Calculated properties

With r2SCAN+U, we obtain for a (0001) slab of trigonal Sn2MnBa3O9 (P-3m1, No. 164) (top layer a half-occupied layer of Mn, then BaO3) a calculated surface band gap of 0.39 eV.

With r2SCAN, we obtain for a (010) slab of orthorhombic ZnMgS2 (Pna21, No. 33) (top layer ZnMgS2, then ZnMgS2, pattern: 2 of 2 that end so) a calculated surface band gap of 3.49 eV.